Computed values

## NdZnAsO(101) (P4/nmm), 3.6 Å thick
HSE06 results
remark: doubtful: this k-mesh is coarse for a metal
IP: 4.1 eV

## SrO₂, (100)-oriented film, approximately 10 Å thick, with S on the outermost O sites
r2SCAN results
IP: 5.5 eV